## decomposition of adsorbed MoO2(NH3) to adsorbed MoO2 and NH3 over the Mo/N-terminated (001) surface of β-Mo2N
r2SCAN+rVV10//rev-vdW-DF2 results
remark: the same calculation in rev-vdW-DF2 missed its lab check
activation barrier from the adsorbed reactant: 0.69 eV